First-principles data

compound  case  functional  remark  gallium-71 quadrupolar coupling C_Q [MHz]  quadrupolar asymmetry
amorphous InGaZnO4 of low density (5.53 g/cm³)  Ga atom (bonded to 4 O; 3.94 Å from the defect) at interstitial H (charge -1; as H on metal; nearest metals In at 1.7 Å, Zn at 2.7 Å, In at 2.7 Å, Zn at 3.9 Å and Ga at 3.9 Å)  DFT-r2SCAN  such values missed their lab check; a learned potential made the glass; usually not the lowest form at this charge; includes a lasting rearrangement of the glass  10.8  0.32